DFT results

At the r2SCAN+rVV10 level, the etch step (*N)3SiF + CF4(g) → (*N)2SiF2 + *N(CF3) (CF4 breaking the Si-N back bond) on a-Si₃N₄ with coverages of 4.3 nm⁻² for F and 4.3 nm⁻² for NH (at the Si atom initially bonded to one F (1.58 Å) and three N (1.73, 1.77, 1.80 Å), 1.73 Å bond cleaved, 1.16 nm² surface cell) (remark: its edge-sharing tetrahedra may be unusually reactive; one patch of a glass that a learned potential made; one site of one small amorphous model; the surface is metastable, as it has a lower form) shows a zero-point energy correction to the reaction energy relative to the separated reactants of 0.03 eV.

At the ωB97X-D3(BJ) level, the Al(CH₃)(NH₂)₂ + NH₃ → Al(NH₂)₃ + CH₄ protolysis transition state in the gas phase (singlet pathway) shows a distance between the Al and C atoms of the bond being broken of 2.18 Å, a Mayer bond index of the breaking Al···C bond of 0.60, a distance between the H and N atoms of the bond being broken of 1.32 Å, a Mayer bond index of the breaking H···N bond of 0.41, a distance between the Al and N atoms of the bond being made of 1.92 Å and a Mayer bond index for the forming Al-N bond of 0.70.

At the LDA level, monoclinic (P21/c) ZrO2 with Na on 6.25% of the cation sites and compensating vacancies on 4.69% of the O sites (stress-free, one quasi-random Zr30Na2O61 cell) shows a mean static k value at fixed strain of 18.4, an ε_min^S (static, smallest principal value) of 15.7, an intermediate principal component of the static permittivity tensor (clamped) of 19.3 and a largest principal static dielectric constant at fixed strain of 20.3.

According to r2SCAN+rVV10, a surface Zr atom (bonded to 5 O, and to O of the adsorbate; 1.1 Å below the adsorbate-free surface's top heavy atom) beside intact adsorbed EtCOOH on pristine monoclinic ZrO₂(1̄11) (adsorption density 0.75 nm⁻²) (remark: at best metastable, as a reacted form is lower; a bond of the surface opens) has a distance from Zr to its nearest bonded O neighbour of 2.06 Å, a Zr-O bond length (max) of 2.25 Å and an interatomic distance of the Zr-O bond (substrate to adsorbate) of 2.05 Å.